At the DFT (PBEsol) level, La2OTe2 in Ibam shows a Voigt–Reuss–Hill shear modulus of 23.59 GPa, a Hill Young's modulus E_H of 62.96 GPa, a polycrystalline Poisson's ratio ν (Hill average) of 0.335, a polycrystalline longitudinal sound velocity of 3.763 km s⁻¹, an isotropic aggregate V_S of 1.876 km s⁻¹ and a Debye temperature from elastic constants of 208.4 K. At the PET-OMat-S (machine-learned potential) level, LiMgPdSn-type CrFeCoGa shows a Voigt–Reuss–Hill shear modulus of 69.78 GPa, a Hill Young's modulus E_H of 180.8 GPa, a c11 of 194.2 GPa, a c12 of 124.3 GPa, a c44 of 110.5 GPa and a polycrystalline Poisson's ratio ν (Hill average) of 0.296.